At the DFT (r2SCAN) level, TaVZr2C2N2 (Pm) shows a magnetization M of 0.25 μB/atom.

At the DFT (PBEsol) level, the (010) surface of BaCuF4 (Cmc21) (21.4 Å film) (remark: doubtful) shows a magnetization M of 0.17 μB/atom.

According to DFT (r2SCAN), the (100) surface of Ni2MnGa (I4/mmm) (3.7 Å film) has a magnetization M of 1.19 μB/atom.

According to DFT (PBEsol), a film with its surfaces parallel to the (100) planes of VO₂ (about 9 Å thick, with sulfur in place of the outermost oxygen) has a magnetization M of 0.33 μB/atom.